Simulation summary

- yttrium disulfide (space group C2/m): HSE06 ΔEf -1.94 eV per atom